one-shot HSE06 on r2SCAN+rVV10 orbitals and geometries predicts that a free-standing (011) film of 8 cation layers cut from polar orthorhombic (Pca21) Hf0.5Zr0.5O2 (polar axis c, Hf and Zr in alternate planes, with 3 × (O replaced by NH) on each face per 37 Å² cell) (remark: not checked against measurements; it may have no barrier to the lower form; sensitive to the arrangement of H; only metastable; the k-mesh can miss a band edge) has a χ (bulk CBM, P⁺ surface) of -0.06 eV and a χ (bulk CBM, P⁻ surface) of 0.70 eV.

one-shot HSE06 on r2SCAN+rVV10 orbitals and geometries gives a free-standing (111) slab of nonpolar orthorhombic (Pbcn) HfO2 with 5 cation layers (hkl for a 4.9 × 5.7 × 5.2 Å cell, ε_biax = +3%, bare) (remark: not checked against measurements; the k-mesh can miss a band edge) a mean electron affinity χ of the two faces, referenced to the bulk conduction band minimum of 2.07 eV.